Calculated properties

Ag(111) surface [Fm-3m, cubic], 16.4 Å film | SCC-DFTB (tight binding) | density of states within about 0.2 eV of the Fermi energy 0.336 states/eV per atom
simple cubic Ge | PBE | density of states within about 0.2 eV of the Fermi energy 0.459 states/eV per atom | mean Fermi velocity ⟨vF⟩ 14.19 10⁵ m/s
ordered Hf0.5Ti0.5Si2(110) surface [F222, orthorhombic], 4.3 Å film | PBE (remark: doubtful: the average over energy may be far from the value at the Fermi level itself, and can even change the other way) | density of states within about 0.2 eV of the Fermi energy 0.477 states/eV per atom
TiWAl6 [C2/m], (010) surface, 5.7 Å film | PBE | density of states within about 0.2 eV of the Fermi energy 0.595 states/eV per atom